Q: What does DFT-r2SCAN give for Co₇Pd₂S₈ (R3m)?
A: The crystallographic density Dx is 5.71 g/cm³, the energy relative to competing phases is 88 meV/atom, the E_coh is 4.21 eV per atom and the total DOS at the Fermi energy is 0.50 per eV per atom.

Task: estimate the DFT-r2SCAN result for MgBe₂O₃ (P6₁).
Answer: crystallographic density Dx 2.95 g/cm³ and E_coh 5.85 eV per atom

Task: estimate the DFT-r2SCAN result for TaMo₄C (P4mm).
Answer: crystallographic density Dx 11.24 g/cm³, energy relative to competing phases 13 meV/atom, E_coh 6.57 eV per atom and total DOS at the Fermi energy 0.44 per eV per atom

Q: What does r²SCAN+U give for Au2RuO6 (P-4n2)?
A: The crystallographic density Dx is 8.52 g/cm³ and the energy relative to competing phases is 133 meV/atom.

Q: What does DFT-r2SCAN give for NaNi₄O₈ (Cmcm)?
A: The crystallographic density Dx is 4.16 g/cm³, the energy relative to competing phases is 4 meV/atom and the E_coh is 4.37 eV per atom.

Q: What does r²SCAN+rVV10 give for AgZn₂InSe₄ (Pmn2₁)?
A: The crystallographic density Dx is 5.58 g/cm³, the energy relative to competing phases is 13 meV/atom and the E_coh is 3.15 eV per atom.

Q: What does r²SCAN+rVV10 give for Sn₂Mo₃O₈ (R3m)?
A: The crystallographic density Dx is 5.66 g/cm³ and the E_coh is 5.59 eV per atom.

Q: What does r²SCAN+rVV10 give for ScTe2 (P-3m1)?
A: The crystallographic density Dx is 5.50 g/cm³, the E_coh is 4.12 eV per atom and the total DOS at the Fermi energy is 0.599 per eV per atom.